P at the Σ3 (110) twist grain boundary in bcc Mo, most stable site, one solute atom per 0.84 nm²; r2SCAN; nearest Mo neighbor distance of the P solute: 2.57 Å; Bader partial charge of the P impurity atom: -1.06 e; Voronoi volume of the P solute: 15.2 Å^3